First-principles data

- ZnMg$_2$S$_3$ (space group Cc), indium at the magnesium position (site 2 of 2), 1 in 12: HSE a-axis lattice constant 6.835 angstrom, cell length b 11.96 angstrom, unit cell dimension c 6.892 angstrom, ⟨d$_{NN}$⟩ (dopant site, 4-fold coordination) 2.653 angstrom, change in average atomic volume 1.579 %